Calculated properties

Formula	Symmetry	Case	Theory	Remark	Result
reaction Ru(EtCp)2* → Ru(cyclo[C(CHCH3)CHCHCHCH])(EtCp)* + H* on Al-terminated RuAl(100) precovered with 1.9 CH3CH(CH2)CH3 per nm²	-	simulation cell of 1.61 nm² in the surface plane	harmonic transition-state theory on optB88-vdW//rev-vdW-DF2	the same calculation in rev-vdW-DF2 missed its lab check on clean surfaces' barriers; may be too fast, as any rise to the separated fragments isn't counted	lg(k_fwd/s⁻¹) at 200 °C -0.3; lg(k_fwd/s⁻¹) at 300 °C 1.9; lg(k_fwd/s⁻¹) at 400 °C 3.5
Pt2Al3 intermetallic	P-3m1	freestanding NW (wire axis ∥ [0001], D = 1.25 nm), 40 atoms/cell, cell formula Al24Pt16	RPBE on rescaled r2SCAN geometries	this method missed its lab check on elements' work functions	work function Φ 4.45 eV
pristine (001) facet of monoclinic-phase WO3	-	ordered monolayer of the carboxylic acid C12H25NO2 (R-COOH → RCOO* + H*, R = 11-aminoundecyl, H* on a surface anion)	rev-vdW-DF2	this kind of calculation missed its lab check; at one density or more, protons moved, so the layer isn't quite the equation's product	packing density with the lower energy per molecule (1.84 vs. 3.69) 3.69 molecules/nm²
a-In-Ga-Zn-O (In:Ga:Zn = 10:1:1) containing an O_i defect	-	at a site where it rests at charge 0 as a peroxide ion, with O bonded to Ga at 1.86 Å, In at 2.40 Å, and O bonded to Zn at 2.19 Å, In at 2.20 Å, In at 2.22 Å, Fermi level at the conduction band minimum, against ½O2	HISS	a learned potential made the glass; not checked against measurements, and a related check on crystals missed; one site in one model; a lower form exists	formation energy in charge state -2 -1.86 eV
dried amorphous SiO2, with strained, exposed Si and 1.4 free OH per nm²	-	Si atom (bonded to 2 H and 2 N) of intact adsorbed SiH2(NEt2)2, coverage 0.69 per nm²	r2SCAN ΔSCF on r2SCAN+rVV10 geometries	not checked against measurements; one small patch, and a learned potential made the glass; the surface is metastable, as it has a lower form; at best metastable, as a reacted form is lower	Si 2p3/2 chemical shift relative to Si bonded to 2 H and 2 N in gaseous bis(diethylamino)silane 1.36 eV; initial-state part of the Si 2p3/2 shift (relative to Si bonded to 2 H and 2 N in gaseous SiH2(NEt2)2) 2.18 eV; final-state (screening) part of the Si 2p3/2 shift (relative to Si bonded to 2 H and 2 N in gaseous SiH2(NEt2)2) -0.82 eV
NO adsorption on fluorinated bixbyite Y2O3(111), bridging F coverage 3.1 nm⁻²	-	0.52 intact molecules per nm²	rev-vdW-DF2//r2SCAN+rVV10	not checked against measurements	E_ad (negative values indicate attraction to the surface) -0.47 eV
clean Ru(0001)	-	O atom (bonded to C) of intact adsorbed COS, coverage = 0.99/nm2	RPBE ΔSCF on r2SCAN+rVV10 geometries	not checked against measurements; at best metastable, as a reacted form is lower	O 1s binding energy shift relative to O bonded to C in gas-phase COS (work function of the adsorbate-free surface added) -2.73 eV
WF6 adsorbed on GaN(0001), with three Cl for every four top Ga atoms	-	coverage 0.95 per nm², intact	ωB97M-V//r2SCAN+rVV10	not checked against measurements; the slab has an unscreened polarization field	E_ad (negative values indicate attraction to the surface) -0.26 eV
gaseous InF2Cl	-	name: chlorodifluoroindium	G0W0@ωB97X-D3(BJ)//ωB97X-D3(BJ)	not checked against measurements	negative of the energy of occupied level 8 relative to vacuum, counted from the highest, degenerate levels grouped 25.2 eV; negative of the energy of occupied level 9 relative to vacuum, counted from the highest, degenerate levels grouped 26.8 eV; negative of the energy of occupied level 10 relative to vacuum, counted from the highest, degenerate levels grouped 27.2 eV; negative of the energy of occupied level 11 relative to vacuum, counted from the highest, degenerate levels grouped 35.6 eV
bare β-Si3N4(0001)	-	reaction AlMe2* → AlMe* + Me* (further dissociation; following AlMe3 → AlMe2* + Me*; the grafted Al is bonded to three N and one Si of the surface), periodic cell with a 1.50 nm² cross section	RPBE//r2SCAN+rVV10	not checked against measurements; a ligand had already left the adsorbed group, unlike in the equation; the starting fragment isn't quite the equation's	reaction energy (E_products − E_reactants) 0.39 eV; reaction energy (to the product, at the best site found) -0.88 eV
dissociation of adsorbed Mo(C6H6)2 into adsorbed Mo(C6H6) and C6H6 on the Si-terminated (112) surface of tetragonal MoSi2 carrying 4.8 H atoms per nm²	-	simulation cell of 1.65 nm² in the surface plane	harmonic transition-state theory on rev-vdW-DF2	this method missed its lab check on clean surfaces' barriers; the path may rise further; only an estimate, as no saddle converged; may be too fast, as any rise to the separated fragments isn't counted	lg(k_fwd/s⁻¹) at 200 °C -7.6; lg(k_fwd/s⁻¹) at 300 °C -4.1; lg(k_fwd/s⁻¹) at 400 °C -1.6; log10 of the unblocked reaction probability per gas-surface encounter at 300 °C (no blocking by the layer) -11.6
clean Au(111)	-	ordered monolayer of the amine C10H6F17N (R-NH2 → RNH2*, R = 1H,1H,2H,2H-perfluorodecyl), packing density 3.43 molecules/nm², 1 per supercell	rev-vdW-DF2	this kind of calculation missed its lab check; such changes were mostly too negative; without the herringbone reconstruction	work-function modification Δϕ due to the coating -0.98 eV
amorphous InGaZnO_x (In/Ga/Zn molar ratio 2/1/3)	-	O atom (bonded to 1 In and 3 Zn; 3.04 Å from the defect) at interstitial H (charge +1; as a hydroxyl; nearest metals In at 2.7 Å, In at 2.8 Å, Zn at 2.8 Å, Zn at 2.8 Å and Ga at 3.1 Å)	HSE06 on r2SCAN geometries	such values missed their lab check; a learned potential made the glass; includes a lasting rearrangement of the glass	nuclear quadrupole coupling constant C_Q of ¹⁷O 3.33 MHz
α-In2Se3-type monolayer Ga2SSe2 (Se-Ga-S-Ga-Se, bottom to top)	-	octahedrally coordinated cations with a centred middle anion (AbCaB), lattice of the polar phase	r²SCAN	not checked against measurements	energy measured from that of the polar configuration 667.04 meV per 5-atom cell
vacancy on the Pd sublattice at the Si-terminated (100) surface of MnP-type PdSi	-	unreconstructed surface	RPBE	not checked against measurements; its lowest form is Si vacancy plus Si on Pd's site; another, rearranged cut of this plane is lower; this ideal face wouldn't be stable in equilibrium	effective formation energy at 300 °C relative to the stoichiometric bulk crystal -0.65 eV
SiH3CH3_ads → CH3_ads + SiH3_ads on the Ni/Si-terminated (111) face of NiSi (areal density of preadsorbed Si = 2.6 nm⁻²)	-	simulation cell of 1.16 nm² in the surface plane	harmonic transition-state theory on RPBE//rev-vdW-DF2	-	log10 of the site-normalized backward rate constant in s⁻¹ at unit coverages, 300 °C -11.4; log10 of the reaction probability per gas-surface collision at 300 °C -21.8
HfO2:Sn (Pca2₁, Sn on 6.25% of cation sites)	-	uniform cation-plane-crossing switching path through Pbcm (oxygen crosses), (001) film, ε_biax = 0%, one quasirandom Hf30Sn2O64 cell	r²SCAN	not checked against measurements	energy barrier for polarization reversal 182.9 meV per formula unit; energy of the switched state referenced to the as-built state, dopants staying on the same sites 0.2 meV per formula unit; P_s along c (ΔP/2) 71.3 μC cm⁻²
lone platinum adatom on monolayer MoSe2	-	-	GGA-PBEsol	the same calculation in r2SCAN+rVV10 missed its lab check on barriers	surface migration energy by the hopping mechanism, easiest direction 0.695 eV
HfO2	Pca21	Y on Hf's site, charge 0, spin 1/2, about C1 symmetry, nucleus: Hf with 7 O at 2.05 to 2.20 Å, 3.18 Å from the atom with the most spin	HSE	a lower, rearranged state exists; the defect's images may have set the spin's place; the electron may be partly the host's own	local spin population from Voronoi analysis -0.006 electrons; d-projected spin magnetization within the atom's PAW sphere -0.006 electrons
clean (-111) facet of m-ZrO2	-	ligand transfer O* + PCl3 → O-PCl2* + Cl*, which hands Cl to a top Zr atom (originally bonded to 6 O), lateral cell area of 1.33 nm²	RPBE//r2SCAN+rVV10	not checked against measurements; a higher saddle may lie on the way; a lower path may exist; other bonds change too; the saddle may be that of another motion	E_act relative to an intermediate state 1.25 eV; energy of the transition state relative to the isolated reactants 1.32 eV; activation energy of the reverse reaction, measured from an intermediate 2.42 eV; E_a,overall (largest rise from any state to a later one) 1.32 eV
reaction TiCpCl3* + SiH3* → TiCpCl2* + SiH3Cl* on Si/Ti-terminated Ti5Si3(0001)	-	-	rev-vdW-DF2	this method puts whole depositions too far uphill; the program warned about an electronic state; an adsorbate's ring lies on the surface, and has nearly left its metal	reaction energy with each species adsorbed separately -1.11 eV
elemental silicon	-	S_Si–O_i center, net spin moment: 1 μB for charge +1, 0 μB for charge 0, metastable defect configuration for charge 0	DD-r2SCAN	such values missed their lab check	lattice relaxation energy in charge state +1, starting from the relaxed structure of charge state 0 0.24 eV; electron–phonon coupling strength (Huang–Rhys factor) in charge state +1, from the geometry of charge state 0 9.3; effective phonon energy ħΩ in charge state +1, along the +1/0 configuration coordinate 26 meV; effective phonon energy ħΩ in charge state 0, along the +1/0 configuration coordinate 16 meV
4H-SiC(0001), with one OH on each top Si atom	-	band of the Si-O stretch of OH bonded to Si (the lower in wavenumber of 2 such; 11 modes per cell), 1.0 nm² cell	rev-vdW-DF2	not checked against measurements; an idealized termination	out-of-plane IR intensity per cell 0.0 km/mol
bare Cu(111)	-	reaction Me* → CH2* + H* (ligand's decomposition on a metal; following CH4 → Me* + H), 0.88 nm² cell	transition-state theory on rev-vdW-DF2//r2SCAN+rVV10	-	log10 of the rate coefficient for crossing the barrier, in s⁻¹, at 100 °C -3.3; log10 of the rate coefficient for crossing the barrier, in s⁻¹, at 200 °C 0.1; log10 of the rate coefficient for crossing the barrier, in s⁻¹, at 300 °C 2.4; log10 of the rate coefficient for crossing the barrier, in s⁻¹, at 400 °C 4.0
unsupported ZnO(100) film (NaCl structure, Fm-3m, 8 cation layers)	-	(2×2) surface cell of 36 Å², 4 H2O adsorbed per side	r2SCAN+rVV10	the same calculation in HSE06 missed its lab check; sensitive to the arrangement of H; the k-mesh can miss a band edge	E_vac − E_VBM(bulk) averaged over both surfaces 5.83 eV
Si on C's site near the interface of SiO2 on the polar faces of 4H-SiC (model 3)	-	3.0 Å into the 4H-SiC from interface 2, the C face, (000-1), of 4H-SiC against SiO2, at a site bonded to 4 Si	r²SCAN	one site in one model; the same calculation in HSE06 missed its lab check	position of the +1/0 charge transition level relative to the valence-band maximum of 4H-SiC 0.15 eV
the reaction Rh(cod)(Cp)* → Rh(cyclo[CCH2CH2CHCHCH2CH2CH])(Cp)* + H* on Rh(100)	-	cod: 1,5-cyclooctadiene	rev-vdW-DF2	this method missed its lab check; only an estimate, as no saddle converged	E_a from the adsorbed reactant 0.53 eV; apparent activation barrier, referenced to the gas-phase reactant -1.44 eV
first intermediate in Si–O bond rupture by aqueous HF2⁻ attack on a SiF3–OSi(OH)3 cluster representing SiO2	-	no further explicit waters, etchant at 1 mol/L, associative path; at this point: adduct	ωB97M-V/SMD//B3LYP-D4	-	Si-O Wiberg bond order (bond to the leaving group) 0.67; IAO atomic charge at the Si centre 2.06 e; net atomic charge of the leaving O from IAO population analysis -1.03 e
clean (110) surface of InAs	-	Mo atom (in ClMoO2; bonded to 2 O and Cl, and to As of the surface) of the adsorbed product of the step MoO2Cl2 → MoO2Cl* + Cl*, coverage = 0.64/nm2	r2SCAN ΔSCF on r2SCAN+rVV10 geometries	not checked against measurements; the product may have lower forms; less sure for a transition metal in a compound	Mo 3d5/2 core-level shift in the initial-state approximation, referenced to Mo with 2 O and 2 Cl bonded neighbours in gaseous MoO2Cl2 -0.53 eV
AlI3 on Al/Ni-terminated NiAl(110) with 3.2 preadsorbed CH2CHCH2 per nm²	-	simulation cell of 0.94 nm² in the surface plane	rev-vdW-DF2	the layer rearranges into a higher form than its reference, and a lower one may exist	net Bader charge of the adsorbate -0.08 e; adsorption-induced work function change 1.19 eV; highest adsorbate normal-mode frequency (harmonic approximation) 314 cm-1
freestanding (001)-oriented ZrO2 thin film 6 cation layers thick, cut from the ferroelectric orthorhombic Pca2_1 phase	-	polar axis ∥ c, per 1×2 cell of 53 Å²: 2 OH⁻ on the positive face, 2 H⁺ on the negative face, 2 La-for-Zr substitutions, 1 O vacancy, with La in the surface cation layer at the negative end of the polarization	one-shot HSE06 on r2SCAN+rVV10 orbitals and geometries	the same calculation in r2SCAN+rVV10 missed its lab check; the doped film is only metastable with the dopants in the middle; includes a rearrangement of a face with the dopants in the middle	energy of segregation from the slab's innermost layers (negative when energetically favourable) -0.796 eV per La
GeO2/Ge(110) interface with a nearby oxygen vacancy	-	z = 5.2 Å into a-GeO2 (z = 0 at interface 1), bonding neighbors: 2 Ge	HSE	one site in one model; a charge may be bound only by the small cell	total spin magnetization in charge state -2 0.00 μ_B; closest Ge–Ge distance across the vacancy at charge -2 2.53 Å